Relaxed structures from a DFT study of C on O's site next to interstitial K in SiO2 (P3221)

They can include metastable forms and reference structures, such as a clean host or a free molecule. Learned potentials proposed many of the starting structures, and made any amorphous part.

A periodic cell (CKO95Si48, charge +1, net moment 2 μB), relaxed in HSE06:
145
Lattice="-12.2981 4.2602 0 -2.4596 -12.7805 0 7.3788 4.2602 10.8321" pbc="T T T"
Si -6.097 -10.49 0.025
Si -8.521 -6.244 0.01
Si -3.624 -6.191 0.017
Si -10.988 -2.061 0.007
Si -13.21 -5.768 0.149
O -4.578 -10.259 0.531
O -4.633 -1.76 0.648
O -12.249 2.378 0.586
O -7.083 -6 0.683
O -2.168 -5.962 0.663
O -9.542 -1.823 0.659
O -7.089 2.285 0.795
O -9.69 1.861 0.931
O -11.907 -5.488 1.032
O -2.082 -10.686 1.085
O -9.568 -6.725 1.14
O -7.071 -2.533 1.107
O -4.621 -6.706 1.177
O -2.304 -2.819 1.175
O -12.014 -2.52 1.158
O -4.556 1.893 1.281
Si -3.57 -10.616 1.739
Si -11.093 1.99 1.68
Si -6.079 -6.509 1.835
Si -1.156 -6.485 1.806
Si -8.498 -2.277 1.796
Si -3.68 -2.29 1.831
Si -10.915 -6.392 1.948
Si -6.018 1.992 1.951
O -1.514 0.692 2.259
O -6.59 -7.906 2.449
O -11.598 -7.792 2.363
O -11.447 0.598 2.394
O -1.71 -7.853 2.45
O -8.974 -3.643 2.501
O -4.314 -3.547 2.574
O -6.377 0.6 2.677
O 1.3 -1.082 2.762
O -3.614 -9.559 2.939
O -8.384 -1.113 2.903
O -3.375 -1.09 2.853
O -6.039 -5.438 3.04
O -1.026 -5.391 2.983
O -6.042 3.198 3.027
O -10.654 -5.504 3.257
Si -2.431 0.066 3.444
Si -10.058 4.272 3.487
Si -2.632 -8.468 3.617
Si -0.061 -4.258 3.59
Si -7.502 -8.479 3.652
Si -5.171 -4.27 3.717
Si -9.806 -4.23 3.748
Si -7.483 -0.03 3.672
O 1.261 1.109 4.14
O -3.362 1.204 4.088
O -0.96 -3.071 4.19
O -8.462 1.128 4.209
O -3.549 -7.345 4.299
O -10.767 -3.09 4.346
O -8.338 -7.293 4.351
O -6.154 -3.206 4.413
O -1.444 -0.518 4.569
O -9.129 3.607 4.628
O -1.692 -9.162 4.724
O -4.16 -4.86 4.824
O 0.88 -4.859 4.758
O -4.099 3.633 4.774
O -8.829 -4.748 4.918
O -6.725 -0.705 4.923
Si -1.004 -1.889 5.28
Si -3.569 2.218 5.322
Si 1.269 2.208 5.318
Si -8.54 2.281 5.333
Si -8.422 -6.185 5.521
Si -3.58 -6.219 5.45
Si 1.372 -6.214 5.474
Si -6.156 -2.069 5.55
O 2.768 2.349 5.876
O -7.073 2.564 5.946
O -2.1 -5.975 6.026
O 0.423 -1.693 5.985
O -4.663 -1.809 6.088
O -2.177 2.479 6.077
O -7 -5.961 6.239
O -9.528 -1.695 6.246
O -4.655 1.579 6.335
O -2.071 -2.275 6.405
O 0.307 1.737 6.518
O 0.332 -6.724 6.589
O 2.818 -2.473 6.551
O -7.05 6.128 6.621
O -4.519 -6.721 6.663
O -7.098 -2.564 6.775
Si -6.047 1.97 7.043
Si -3.492 -2.214 7.111
Si 3.723 2.004 7.116
Si -1.131 -6.485 7.209
Si 1.359 -2.226 7.185
Si -1.13 1.986 7.195
Si -5.938 -6.425 7.349
Si -8.55 -2.241 7.396
O -3.746 -3.711 7.674
O -1.648 -7.874 7.831
O 0.786 -3.592 7.824
O -6.678 0.666 7.753
O -1.632 0.612 7.854
O 3.295 0.64 7.851
O 3.181 -7.858 8.106
O -4.007 5.029 8.063
O -5.783 3.075 8.175
O 3.576 3.24 8.156
O -3.471 -1.16 8.334
O -1.026 3.104 8.346
O -1.069 -5.367 8.369
O -5.762 -5.226 8.45
O 1.424 -1.125 8.36
O 3.965 -5.432 8.594
Si -4.592 -4.195 8.942
Si 2.047 -8.592 9.028
Si -0.127 -4.224 8.997
Si -2.563 -0.008 9.008
Si 2.339 0.029 9
Si -7.486 0.138 9.039
Si -4.999 4.191 9.002
Si -0.099 4.246 8.985
O 1.391 1.175 9.607
O -6.128 5.153 9.633
O -1.05 5.357 9.644
O -1.05 -3.101 9.682
O 3.819 -3.019 9.651
C -5.29 -2.719 9.738
O -3.533 1.099 9.659
O 1.228 -7.452 9.795
O -3.722 -4.885 10.092
O 0.811 -4.878 10.136
K -7.443 -3.935 10.109
O 5.296 3.27 10.124
O -1.64 -0.608 10.18
O 3.241 -0.549 10.207
O -6.433 -0.229 10.221
O -4.125 3.579 10.198
O 0.824 3.649 10.163
Si 5.977 1.954 10.803
Si 1.309 2.256 10.798
Si -1.074 6.464 10.803

A periodic cell (CKO95Si48, net moment 1 μB), relaxed in HSE06:
145
Lattice="-12.2981 4.2602 0 -2.4596 -12.7805 0 7.3788 4.2602 10.8321" pbc="T T T"
Si -13.362 -6.193 0.016
Si -1.13 -2.004 0.01
Si -11.123 -2.166 0.184
O -6.973 -6.066 0.541
O -2.19 -6.003 0.503
O -4.597 -10.328 0.558
C -11.727 -5.901 0.592
O -4.579 -1.803 0.604
O -7.041 2.493 0.632
O -11.989 2.547 0.666
O -9.703 -1.92 0.882
O -9.257 -7.142 1.04
O -7.093 -2.286 1.095
O -9.52 1.794 1.131
O -4.584 1.758 1.14
O -4.571 -6.731 1.172
O -2.128 -2.517 1.169
O -2.111 -10.819 1.257
O -12.196 -2.667 1.312
Si -10.653 -6.702 1.729
Si -3.624 -10.733 1.776
Si -6.044 -6.502 1.782
Si -1.356 -6.403 1.803
Si -3.589 -2.265 1.791
Si -6.032 2.017 1.793
Si -10.951 2.081 1.807
Si -8.481 -2.199 1.881
O -1.624 0.654 2.448
O -6.533 -7.869 2.47
O -4.102 -3.625 2.483
O -6.543 0.648 2.466
O -11.453 0.723 2.501
O -11.242 -7.972 2.581
O -2.082 -7.59 2.638
O -8.657 -3.612 2.614
K -0.215 -9.127 2.84
O -1.186 -5.174 2.802
O -3.755 -9.59 2.927
O -6.018 -5.345 2.91
O -3.514 -1.113 2.915
O 1.447 -1.032 2.934
O -5.94 3.135 2.946
O -10.225 -5.662 2.968
O -8.465 -1.03 2.987
Si -7.46 -8.528 3.613
Si -5.095 -4.224 3.604
Si -0.121 -4.246 3.565
Si -2.561 -0.006 3.587
Si -7.498 0.08 3.632
Si -9.891 4.319 3.623
Si -2.96 -8.45 3.71
Si -9.563 -4.388 3.672
O -10.745 -3.392 4.213
O -6.01 -3.051 4.214
O 1.464 1.27 4.177
O -8.379 -7.416 4.312
O -3.495 1.105 4.274
O -8.402 1.258 4.252
O -1.006 -3.187 4.371
O -3.922 -7.438 4.471
O 0.803 -5.132 4.539
O -1.632 -0.667 4.729
O -1.929 -9.167 4.765
O -4.244 -4.871 4.818
O -6.602 -0.57 4.805
O -4.084 3.596 4.764
O -8.708 -4.879 4.936
O -9.123 3.702 4.897
Si 1.342 -6.442 5.287
Si -6.081 -1.968 5.411
Si -3.614 2.215 5.432
Si 1.171 2.26 5.427
Si -8.469 -6.364 5.521
Si -3.727 -6.22 5.52
Si -1.144 -2.014 5.458
Si -8.512 2.328 5.455
O -2.174 -6.051 5.921
O -9.559 -1.857 6.002
O -4.626 -1.75 6.057
O 0.303 -1.745 6.104
O -2.196 2.475 6.143
O -7.066 2.591 6.104
O 2.601 2.609 6.092
O -7.085 -6.313 6.312
O 0.255 -6.91 6.383
O 0.206 1.643 6.547
O -7.226 5.999 6.483
O -7.084 -2.499 6.556
O -2.188 -2.492 6.589
O 2.797 -2.492 6.592
O -4.651 1.712 6.555
O -4.548 -6.628 6.835
Si -1.159 -6.567 7.073
Si -8.547 -2.286 7.188
Si -3.649 -2.265 7.234
Si 1.335 -2.28 7.219
Si -6.075 2.01 7.237
Si 3.657 2.024 7.18
Si -1.203 1.944 7.295
Si -6.023 -6.596 7.474
O -1.737 -7.908 7.738
O 0.891 -3.729 7.759
O 3.116 0.646 7.809
O -9.042 -3.664 7.858
O -4.215 -3.639 7.86
O -6.65 0.647 7.858
O -1.743 0.604 7.98
O -1.008 -5.45 8.222
O -3.893 4.774 8.175
O 3.773 -5.386 8.301
O -3.581 -1.165 8.402
O 1.348 -1.188 8.407
O -5.929 3.116 8.399
O -1.03 3.079 8.426
O 3.828 3.103 8.359
O -6.071 -5.403 8.547
Si -0.079 -4.322 8.897
Si 2.315 -8.551 9.006
Si -7.596 -0.007 8.996
Si 2.242 0.007 9.004
Si -0.109 4.276 8.982
Si -5.099 -4.231 9.084
Si -2.658 -0.078 9.141
Si -5.013 4.18 9.177
O -0.971 -3.116 9.461
O 1.359 -7.42 9.631
O 3.735 -3.123 9.612
O -6.056 -3.117 9.722
O 1.318 1.145 9.667
O -5.948 5.38 9.702
O -1.034 5.396 9.673
O -3.584 1.067 9.796
O 0.782 -4.93 10.115
O 3.208 -0.595 10.145
O 0.936 3.711 10.073
O -4.076 -4.859 10.169
O -1.642 -0.72 10.216
O -6.7 -0.625 10.163
O 5.689 3.607 10.175
O -4.277 3.498 10.435
Si -1.039 -2.121 10.727
Si 1.312 -6.295 10.78
Si 3.708 -1.994 10.755
Si 1.341 2.321 10.775
Si -1.117 6.537 10.815

A periodic cell (CKO95Si48, charge +1, net moment 2 μB), relaxed in HSE06:
145
Lattice="-12.2981 4.2602 0 -2.4596 -12.7805 0 7.3788 4.2602 10.8321" pbc="T T T"
Si -6.049 -2.009 0.016
Si -3.72 -6.408 0.148
Si -1.123 -2.045 0.068
O -4.655 -10.493 0.38
O -7.141 -6 0.588
O -9.47 -1.78 0.581
O -7.032 2.504 0.561
O -12.1 -6.067 0.697
O -4.608 -1.716 0.683
O -11.958 2.36 0.723
Si -3.757 -11.805 0.818
O -2.211 -11.393 0.795
O -2.289 -6.238 0.841
O -9.597 -6.707 1.127
O -11.975 -2.264 1.083
O -2.173 -2.602 1.169
O -7.044 -2.537 1.172
O -9.447 1.84 1.202
O -4.601 1.901 1.188
O -4.783 -6.956 1.258
Si -11.033 -6.493 1.823
Si -6.238 -6.488 1.812
Si -8.51 -2.269 1.784
Si -3.613 -2.287 1.82
Si -6.107 2.021 1.784
Si -1.06 -6.373 1.855
Si -10.894 2.007 1.873
O -1.722 0.634 2.344
O -4.179 -3.65 2.443
O -6.569 0.617 2.412
O -11.464 -7.874 2.517
O -6.877 -7.791 2.527
O -9.045 -3.627 2.466
O -11.287 0.631 2.597
K -4.92 -9.382 2.69
O -1.172 -7.708 2.746
O -2.497 -9.781 2.93
O -6.094 -5.354 2.927
O -1.089 -5.137 2.875
O -8.45 -1.127 2.921
O -10.951 -5.345 2.952
O -3.494 -1.185 3
O 1.391 -1.076 2.973
O -6.152 3.114 2.976
Si -5.078 -4.304 3.6
Si -9.998 -4.233 3.618
Si -7.497 -0.015 3.581
Si -2.582 0.01 3.561
Si -7.757 -8.513 3.685
Si -0.086 -4.152 3.652
Si -9.952 4.28 3.658
Si -2.046 -8.469 3.821
O -0.973 -2.951 4.239
O -3.513 1.185 4.184
O -3.328 -7.582 4.271
O -5.962 -3.203 4.349
O -10.911 -3.075 4.26
O -8.403 1.126 4.262
O 1.43 1.156 4.338
O -8.677 -7.436 4.408
O -4.088 -5.061 4.621
O -6.559 -0.67 4.717
O -1.588 -0.475 4.727
O -4.24 3.595 4.728
O -9.117 -4.89 4.803
O -9.034 3.612 4.8
O 0.68 -4.883 4.857
O -1.312 -9.084 5.091
Si -3.546 -6.374 5.357
Si 1.287 -6.248 5.444
Si -6.075 -2.025 5.437
Si -1.07 -1.845 5.403
Si -8.514 2.23 5.43
Si -3.679 2.23 5.417
Si -8.561 -6.232 5.486
Si 1.423 2.173 5.581
O -7.026 -6.006 5.927
O -2.124 -6.071 6.036
O -2.21 2.53 6.019
O -4.633 -1.75 6.09
O -9.552 -1.7 6.053
O 0.366 -1.608 6.084
O -7.076 2.5 6.106
O 2.86 2.195 6.26
O -4.606 -6.868 6.458
O -2.106 -2.337 6.529
O 0.32 -6.796 6.615
O -7.119 -2.493 6.576
O 2.766 -2.544 6.571
O -4.654 1.697 6.569
O 0.257 1.753 6.598
O -6.929 6.091 6.788
Si -6.04 -6.513 7.103
Si -1.142 -6.537 7.235
Si -8.574 -2.24 7.212
Si -3.562 -2.228 7.193
Si 1.334 -2.216 7.224
Si -1.207 2.024 7.198
Si -6.084 1.997 7.271
Si 3.899 1.875 7.433
O 3.122 -7.862 7.842
O -3.936 -3.693 7.755
O 0.721 -3.576 7.825
O -1.756 0.647 7.814
O -4.171 4.929 7.759
O -1.684 -7.894 7.9
O -6.634 0.649 7.947
O 3.516 0.482 8.135
O -5.899 -5.374 8.233
O -1.108 -5.373 8.351
O 3.809 -5.408 8.393
O -3.565 -1.149 8.396
O 1.47 -1.143 8.415
O -5.94 3.128 8.408
O -1.126 3.139 8.356
O 3.825 3.054 8.521
Si -4.937 -4.26 8.884
Si 2.191 -8.45 9.032
Si -0.206 -4.202 8.98
Si -2.658 0.034 9.001
Si -0.17 4.245 9.035
Si -5.02 4.319 8.98
Si -7.569 -0.021 9.074
Si 2.396 -0.066 9.163
O -5.819 -3.026 9.415
O 1.08 -7.361 9.528
O -1.16 -3.082 9.63
O -3.582 1.185 9.641
O 1.466 1.134 9.692
O -5.961 5.441 9.66
O -1.111 5.379 9.681
O 3.761 -3.191 9.761
O -4.118 -4.883 10.124
O 0.745 -4.811 10.148
O -3.987 3.748 10.08
O -6.648 -0.672 10.226
O -1.708 -0.563 10.159
O 0.755 3.6 10.186
O 3.146 -0.733 10.425
C 5.705 3.898 10.462
Si 1.178 -6.255 10.692
Si -6.062 -2.091 10.703
Si -1.229 -1.961 10.786
Si -3.551 2.355 10.754
Si -1.134 6.535 10.799

A periodic cell (CKO95Si48, charge -1), relaxed in HSE06:
145
Lattice="-12.2981 4.2602 0 -2.4596 -12.7805 0 7.3788 4.2602 10.8321" pbc="T T T"
Si -1.181 -1.971 0.029
Si -3.692 -6.338 0.064
O -4.665 -10.502 0.394
O -9.559 -1.784 0.642
O -7.078 2.507 0.602
O -2.249 -6.122 0.729
O -12.112 -6.049 0.736
O -7.121 -5.962 0.668
O -4.631 -1.808 0.665
O -11.993 2.379 0.708
Si -1.325 0.904 0.752
O -2.264 -11.281 0.903
O -9.589 -6.665 1.118
O -12.031 -2.514 1.076
O -7.097 -2.538 1.133
O -4.637 1.812 1.126
O -4.714 -6.878 1.213
O -2.149 -2.677 1.17
O -9.496 1.753 1.169
Si -1.142 -6.556 1.817
Si -11.028 -6.507 1.831
Si -6.159 -6.494 1.832
Si -8.542 -2.286 1.788
Si -3.583 -2.311 1.787
Si -10.946 1.971 1.837
Si -6.101 1.997 1.77
O -1.682 0.627 2.338
O -11.401 -7.94 2.449
O -6.589 0.612 2.428
O -6.725 -7.858 2.495
O -1.569 -7.934 2.533
O -9.056 -3.659 2.451
O -4.159 -3.66 2.465
O -11.389 0.575 2.507
K -4.568 -9.387 2.681
O -1.033 -5.403 2.941
O -8.441 -1.164 2.941
O -3.503 -1.178 2.945
O -6.08 3.107 2.945
O -10.945 -5.375 2.979
O -6.01 -5.413 3.004
O 1.444 -1.147 2.971
Si -2.549 -0.011 3.517
Si -7.66 -8.532 3.641
Si -9.994 -4.25 3.63
Si -5.06 -4.273 3.637
Si -0.113 -4.26 3.603
Si -7.508 -0.032 3.594
Si -9.909 4.258 3.616
Si -2.066 -8.409 4.008
O -2.59 -9.912 4.087
O -1.054 -3.094 4.192
O -3.458 1.155 4.196
O 1.538 1.164 4.234
O -8.573 -7.421 4.325
O -3.278 -7.364 4.35
O -6.006 -3.162 4.302
O -10.857 -3.055 4.269
O -8.439 1.086 4.269
O -6.561 -0.655 4.742
O -1.597 -0.587 4.684
O -4.195 3.574 4.716
O -9.062 -4.897 4.774
O -4.103 -4.899 4.771
O 0.75 -4.859 4.816
O -8.982 3.586 4.754
O -0.916 -8.661 5.106
Si -1.105 -1.966 5.344
Si 1.253 2.422 5.257
Si 1.328 -6.217 5.447
Si -6.087 -2.025 5.44
Si -8.52 2.215 5.418
Si -3.659 2.206 5.41
Si -8.577 -6.265 5.466
Si -3.535 -6.231 5.469
O -7.073 -6.056 6.012
O -9.504 -1.651 6.036
O 0.337 -1.749 6.018
O -4.637 -1.78 6.093
O 2.722 2.261 6.089
O -7.078 2.46 6.085
O -2.276 2.564 6.119
O -2.129 -5.916 6.172
O -4.608 -6.779 6.539
O -2.128 -2.438 6.494
O -4.676 1.649 6.522
O 0.269 1.937 6.489
O 0.358 -6.662 6.649
O -7.11 -2.507 6.584
O 2.765 -2.531 6.575
O -7.062 6.046 6.662
Si -6.059 -6.504 7.184
Si -8.579 -2.259 7.213
Si -3.558 -2.248 7.194
Si 1.313 -2.245 7.201
Si -6.08 1.977 7.247
Si -1.152 2.076 7.173
Si -1.103 -6.484 7.287
Si 3.731 1.961 7.259
O 3.07 -7.867 7.764
O -3.973 -3.668 7.831
O -1.633 0.664 7.808
O -1.653 -7.86 7.907
O 0.76 -3.606 7.86
O -6.616 0.631 7.941
O -4.113 4.922 7.874
O 3.376 0.555 7.999
O -5.952 -5.334 8.283
O -3.476 -1.123 8.348
O 3.833 -5.428 8.401
O 1.389 -1.129 8.358
O -5.94 3.128 8.361
O 3.78 3.099 8.401
O -1.091 3.151 8.38
O -1.083 -5.369 8.459
Si 2.204 -8.476 9.036
Si -4.99 -4.235 8.951
Si -0.158 -4.198 9.042
Si -2.57 0.056 8.965
Si -5.064 4.311 9.027
Si -0.136 4.265 9.032
Si -7.561 -0.027 9.071
Si 2.33 -0.024 9.061
O 1.098 -7.3 9.438
O -5.851 -3 9.495
O -3.529 1.186 9.596
O 3.77 -3.169 9.716
O -1.09 -3.039 9.66
O 1.38 1.129 9.658
O -6.006 5.436 9.659
O -1.09 5.398 9.665
O -4.158 -4.885 10.17
O 0.77 -4.793 10.225
O -6.639 -0.633 10.243
O -1.652 -0.533 10.157
O 0.774 3.624 10.203
O -4.126 3.672 10.181
O 3.135 -0.699 10.295
C 5.662 3.902 10.433
Si 1.194 -6.287 10.675
Si -6.107 -2.059 10.781
Si -1.186 -1.921 10.815
Si 1.307 2.237 10.826
Si -3.621 2.274 10.788
Si -1.164 6.521 10.813
